OsP₄ (C222₁) / hybrid DFT (HSE06) / density: 6.772 g/cm³ / mean distance to the nearest neighbour: 2.203 Å / lattice constant a: 5.106 Å / lattice constant b: 10.61 Å / lattice constant c: 5.686 Å / mean distance from the Os site to its 6 nearest neighbours: 2.355 Å [measured: OsP4 (r (CdP4 type), P21/c): density 6.78 g/cm³ (298 K, X-ray density)]
YCs₂BiSeS₃ (Pm) / DFT (r2SCAN) / density: 4.974 g/cm³ / mean distance to the nearest neighbour: 2.977 Å / lattice constant a: 7.267 Å / lattice constant b: 4.174 Å / lattice constant c: 8.478 Å / β of the conventional cell: 106.4 °
SrCaSn₂O₆ (Imm2) / DFT (r2SCAN) / density: 5.936 g/cm³ / mean distance to the nearest neighbour: 2.124 Å / lattice constant a: 5.687 Å / lattice constant b: 7.974 Å / lattice constant c: 5.688 Å / mean distance from the Sr site to its 5 nearest neighbours: 2.554 Å
Mo7Ir (I4/mmm) / DFT (r2SCAN) / density: 11.59 g/cm³ / mean distance to the nearest neighbour: 2.706 Å / lattice constant a: 4.439 Å / lattice constant c: 12.57 Å / mean distance from the Mo site to its 8 nearest neighbours: 2.716 Å
CsKCd2As2 (P4mm) / DFT (r2SCAN) / density: 4.961 g/cm³ / mean distance to the nearest neighbour: 3.046 Å / lattice constant a: 4.619 Å / lattice constant c: 8.577 Å / mean distance from the Cs site to its 9 nearest neighbours: 3.754 Å
YRuGa (P6̄2m) / DFT (r2SCAN) / density: 7.784 g/cm³ / mean distance to the nearest neighbour: 2.706 Å / lattice constant a: 7.340 Å / lattice constant c: 3.562 Å / mean distance from the Y site to its 13 nearest neighbours: 3.088 Å
LaPtIrGe₂ (I4̄m2) / DFT (r2SCAN) / density: 11.82 g/cm³ / mean distance to the nearest neighbour: 2.656 Å / lattice constant a: 4.188 Å / lattice constant c: 10.76 Å / mean distance from the Pt site to its 4 nearest neighbours: 2.512 Å
LuNbO₄ (Cmc2₁) / DFT (r2SCAN) / density: 7.063 g/cm³ / mean distance to the nearest neighbour: 1.980 Å / lattice constant a: 3.788 Å / lattice constant b: 15.38 Å / lattice constant c: 5.359 Å / mean distance from the Lu site to its 9 nearest neighbours: 2.563 Å